{"formula": "B3NPAs", "sg": "Cm", "xc": "MACE-MPA-0 (machine-learned potential)", "lowest optical phonon at the zone centre (negative if imaginary) [cm⁻¹]": 136.8}
{"formula": "ordered Si0.5Ge2.5N4", "sg": "Pm", "case": "under uniaxial strain of +0.75% in the [001] direction", "xc": "PBEsol", "lowest optical phonon at the zone centre (negative if imaginary) [cm⁻¹]": 109.3}
{"formula": "chalcopyrite-type zinc tin antimonide", "case": "under 2 GPa pressure", "xc": "r2SCAN", "lowest optical phonon at the zone centre (negative if imaginary) [cm⁻¹]": 44.67}
{"formula": "LiPd", "sg": "P-6m2", "case": "(10-10) biaxial strain, ε = -1.5%", "xc": "PET-OMAD-S (machine-learned potential)", "lowest optical phonon at the zone centre (negative if imaginary) [cm⁻¹]": 185.2}